Task: estimate the PBEsol+DMFT result for the (001) surface of V2Pd5 in C2/c (3.5 Å film).
Answer: maximum PM-phase persistent d-shell moment 2.355 Bohr magnetons and highest instantaneous on-site magnetic moment of the d electrons 2.792 Bohr magnetons

Task: estimate the PBEsol+DMFT result for P substituting for N in CrNbCN in P4/mmm (1 in 8).
Answer: maximum PM-phase persistent d-shell moment 2.659 Bohr magnetons and highest instantaneous on-site magnetic moment of the d electrons 3.031 Bohr magnetons

Q: What does PBEsol+DMFT give for FeCo5Ga4 in P4/mmm?
A: The maximum PM-phase persistent d-shell moment is 2.516 Bohr magnetons and the highest instantaneous on-site magnetic moment of the d electrons is 2.740 Bohr magnetons.

Q: What does PBEsol+DMFT give for hexagonal AlC2HfNb2 in P63/mmc?
A: The maximum PM-phase persistent d-shell moment is 0.033 Bohr magnetons and the highest instantaneous on-site magnetic moment of the d electrons is 1.688 Bohr magnetons.

Task: estimate the PBEsol+DMFT result for Li_Cu in monoclinic AuCuF5 in C2/c (1/4 substitution) (remark: doubtful: the run may have ended in a false, metastable or unconverged electronic or spin state).
Answer: maximum PM-phase persistent d-shell moment 0.980 Bohr magnetons and highest instantaneous on-site magnetic moment of the d electrons 0.995 Bohr magnetons

Task: estimate the PBEsol+DMFT result for Ti3W3Al2C4 in P3m1.
Answer: maximum PM-phase persistent d-shell moment 0.060 Bohr magnetons and highest instantaneous on-site magnetic moment of the d electrons 1.562 Bohr magnetons

Task: estimate the PBEsol+DMFT result for the (10-10) face of hexagonal AsCrPd in P-62m (slab thickness = 11.2 Å).
Answer: maximum PM-phase persistent d-shell moment 4.290 Bohr magnetons and highest instantaneous on-site magnetic moment of the d electrons 4.385 Bohr magnetons

Q: What does PBEsol+DMFT give for CoAg in P-3m1?
A: The maximum PM-phase persistent d-shell moment is 1.711 Bohr magnetons and the highest instantaneous on-site magnetic moment of the d electrons is 1.900 Bohr magnetons.

Q: What does PBEsol+DMFT give for Sc_Ti in hexagonal Co4TiW in P-6m2 (1/6 substitution)?
A: The maximum PM-phase persistent d-shell moment is 0.405 Bohr magnetons and the highest instantaneous on-site magnetic moment of the d electrons is 1.617 Bohr magnetons.

Task: estimate the PBEsol+DMFT result for V_Pt (q = 0) in tetragonal CoPtZn2 in P4/mmm (32-atom supercell).
Answer: maximum PM-phase persistent d-shell moment 0.939 Bohr magnetons and highest instantaneous on-site magnetic moment of the d electrons 1.554 Bohr magnetons

Q: What does PBEsol+DMFT give for Nb_Zn (q = 0) in tetragonal NbPd6Zn in P4/mmm (32-atom supercell)?
A: The maximum PM-phase persistent d-shell moment is 0.125 Bohr magnetons and the highest instantaneous on-site magnetic moment of the d electrons is 1.747 Bohr magnetons.

Q: What does PBEsol+DMFT give for V_Sc (q = 0) (site 1 of 2) in orthorhombic Ge3Mn2PdSc3 in Amm2 (36-atom supercell) (remark: not the ground state)?
A: The maximum PM-phase persistent d-shell moment is 2.800 Bohr magnetons and the highest instantaneous on-site magnetic moment of the d electrons is 3.149 Bohr magnetons.

Q: What does PBEsol+DMFT give for orthorhombic Ag2Nb3 in Fmmm?
A: The maximum PM-phase persistent d-shell moment is 0.112 Bohr magnetons, the highest instantaneous on-site magnetic moment of the d electrons is 1.774 Bohr magnetons and the quasiparticle mass renormalisation is 1.111.

Q: What does PBEsol+DMFT give for trigonal Ba3BiFe2O9 in P-3m1?
A: The maximum PM-phase persistent d-shell moment is 4.177 Bohr magnetons and the highest instantaneous on-site magnetic moment of the d electrons is 4.282 Bohr magnetons.

Q: What does PBEsol+DMFT give for a nanosheet of monoclinic Te6VZr2 in C2/m (number of layers: 1)?
A: The maximum PM-phase persistent d-shell moment is 1.861 Bohr magnetons, the highest instantaneous on-site magnetic moment of the d electrons is 2.425 Bohr magnetons and the quasiparticle mass renormalisation is 2.681.

Q: What does PBEsol+DMFT give for a neutral Y-on-Nb antisite in YNbAsO in P4/nmm (32-atom cell)?
A: The maximum PM-phase persistent d-shell moment is 0.201 Bohr magnetons and the highest instantaneous on-site magnetic moment of the d electrons is 1.744 Bohr magnetons.

Q: What does PBEsol+DMFT give for the (1 1 0) face of monoclinic In2O7Ti2 in C2/m (slab thickness = 5.2 Å)?
A: The maximum PM-phase persistent d-shell moment is 0.000 Bohr magnetons and the highest instantaneous on-site magnetic moment of the d electrons is 1.195 Bohr magnetons.

Task: estimate the PBEsol+DMFT result for Fe_Mn in tetragonal Mn2Si2Y in I4/mmm (1/10 substitution).
Answer: maximum PM-phase persistent d-shell moment 1.916 Bohr magnetons and highest instantaneous on-site magnetic moment of the d electrons 2.579 Bohr magnetons

Q: What does PBEsol+DMFT give for the (0001) face of rhombohedral palladium in R-3m (slab thickness = 4.5 Å)?
A: The maximum PM-phase persistent d-shell moment is 0.147 Bohr magnetons, the highest instantaneous on-site magnetic moment of the d electrons is 0.721 Bohr magnetons and the quasiparticle mass renormalisation is 1.348.

Task: estimate the PBEsol+DMFT result for a neutral Au vacancy (next to 5 Au and 5 Mn) in Mn2Au3Al in P4mm (24-atom cell).
Answer: maximum PM-phase persistent d-shell moment 3.924 Bohr magnetons and highest instantaneous on-site magnetic moment of the d electrons 3.999 Bohr magnetons

Task: estimate the PBEsol+DMFT result for Ag_Ni (site 1 of 3) in hexagonal CrNi7 in P-6m2 (1/21 substitution).
Answer: maximum PM-phase persistent d-shell moment 2.199 Bohr magnetons and highest instantaneous on-site magnetic moment of the d electrons 2.917 Bohr magnetons

Task: estimate the PBEsol+DMFT result for the (1 1 0) face of cubic CrIrTiZn in F-43m (slab thickness = 4.3 Å).
Answer: maximum PM-phase persistent d-shell moment 3.772 Bohr magnetons and highest instantaneous on-site magnetic moment of the d electrons 3.956 Bohr magnetons

Task: estimate the PBEsol+DMFT result for Fe_Co in rhombohedral CoPd5 in R32 (1/4 substitution).
Answer: maximum PM-phase persistent d-shell moment 3.096 Bohr magnetons and highest instantaneous on-site magnetic moment of the d electrons 3.189 Bohr magnetons

Task: estimate the PBEsol+DMFT result for infinite-layer CaCuO2.
Answer: maximum PM-phase persistent d-shell moment 0.220 Bohr magnetons and highest instantaneous on-site magnetic moment of the d electrons 0.789 Bohr magnetons

Task: estimate the PBEsol+DMFT result for Ag5RhCo6Al4 in Fmm2.
Answer: maximum PM-phase persistent d-shell moment 1.370 Bohr magnetons, highest instantaneous on-site magnetic moment of the d electrons 1.760 Bohr magnetons and quasiparticle mass renormalisation 3.477

Task: estimate the PBEsol+DMFT result for Mn_Cu in rhombohedral Cu3S3TaTe in R3m (1/12 substitution).
Answer: maximum PM-phase persistent d-shell moment 3.914 Bohr magnetons and highest instantaneous on-site magnetic moment of the d electrons 3.997 Bohr magnetons

Task: estimate the PBEsol+DMFT result for hexagonal Co12NiPd3 in P-6m2.
Answer: maximum PM-phase persistent d-shell moment 0.998 Bohr magnetons, highest instantaneous on-site magnetic moment of the d electrons 1.689 Bohr magnetons and quasiparticle mass renormalisation 2.453

Task: estimate the PBEsol+DMFT result for rhombohedral Cr3Cu2SbSe8 in R-3m.
Answer: maximum PM-phase persistent d-shell moment 3.165 Bohr magnetons and highest instantaneous on-site magnetic moment of the d electrons 3.404 Bohr magnetons

Task: estimate the PBEsol+DMFT result for cubic Cu12Ni3Pt in Im-3m.
Answer: maximum PM-phase persistent d-shell moment 0.179 Bohr magnetons, highest instantaneous on-site magnetic moment of the d electrons 0.961 Bohr magnetons and quasiparticle mass renormalisation 1.300

Q: What does PBEsol+DMFT give for a neutral S vacancy (site 4 of 4) in Cu4MnSi2S7 in P1 (28-atom cell)?
A: The maximum PM-phase persistent d-shell moment is 4.799 Bohr magnetons and the highest instantaneous on-site magnetic moment of the d electrons is 4.820 Bohr magnetons.

Task: estimate the PBEsol+DMFT result for Ta_V (site 1 of 2) in monoclinic Se8SnV2Zr in P2/m (1/4 substitution).
Answer: maximum PM-phase persistent d-shell moment 2.242 Bohr magnetons and highest instantaneous on-site magnetic moment of the d electrons 2.606 Bohr magnetons

Task: estimate the PBEsol+DMFT result for monoclinic Al3Co2Pt in P2/m.
Answer: maximum PM-phase persistent d-shell moment 0.214 Bohr magnetons, highest instantaneous on-site magnetic moment of the d electrons 1.341 Bohr magnetons and quasiparticle mass renormalisation 1.404